{"compound": "Y8P3Te4S", "space_group": "R-3m", "method": "r2SCAN+rVV10", "reflectance at 450 nm [%]": 26, "reflectance at 550 nm [%]": 27, "reflectance at 633 nm [%]": 31, "reflectance at 650 nm [%]": 30}